bismuth-I by PBE => a 4.581 Å, unit-cell parameter c 12.11 Å, D_calc 9.458 g/cm^3, average distance from each atom to its closest neighbor 3.106 Å, shortest interatomic distance 3.106 Å; vs measured: a = 4.546 Å (rhombohedral), density = 9750 kg/m³ (at STP)
Ge1 Si1 W1 in I4mm, No. 107, (110) face, 6.9 Å thin film by PBEsol => average distance from each atom to its closest neighbor 2.544 Å, slab thickness d between the centres of the outermost atoms 5.008 Å, shortest interatomic distance 2.487 Å
lanthanum yttrium oxide in P2₁/m, No. 11, (010) face, 3.7 Å thin film by HSE06@PBE => calculated minimum direct energy gap 4.838 eV
As1 Br1 Cd2 in P3m1, No. 156, (112̄0) face, 6.7 Å thin film by PBEsol => average distance from each atom to its closest neighbor 2.579 Å, slab thickness d between the centres of the outermost atoms 5.065 Å, shortest interatomic distance 2.503 Å
Mo1 S4 Ta1 in P6̄m2, No. 187, Nb at the Mo position, 1 in every 4 substituted by PBEsol (remark: doubtful) => density of states within about 0.4 eV of the Fermi energy 0.450 states/eV per atom
As1 Mg1 Na1 in P4/nmm, No. 129, neutral As interstitial, -2.4% biaxial (001) strain, 24-atom supercell, elemental reference states by revPBE+D3(BJ) (remark: doubtful: it includes the strain energy of another functional's geometry) => formation energy E_f 1.79 eV
ordered Sn₀.₂Si₀.₈ in Cm, No. 8 by HSE06@PBE => calculated max. energy gap near EF 0.881 eV, calculated ε(lowest unoccupied) − ε(highest occupied) 0.881 eV
anti-CdI2-type dititanium oxide in P3̄m1, No. 164, (101̄0) face, 7.7 Å thin film by PBEsol => γ_surf 2.87 J m-2
YAlN2 in P3m1 by PBE (remark: doubtful: it includes the strain energy of another functional's geometry) => E_form -1.28 eV per atom
ZrNbN2 in P-6m2, (11-20) surface, 6.1 Å film by AM05 => WF 3.22 eV
ordered PtGe₀.₅Si₀.₅ in Pmn2₁, No. 31 by RPBE (remark: doubtful: it includes the strain energy of another functional's geometry) => E_form -0.50 eV per atom
Bi1 S3 Sb1 in P2₁/m, No. 11, two-dimensional structure, 1-layer by PBE+D3(BJ) (remark: doubtful) => harmonic mean of the directional hole effective masses 0.713 mₑ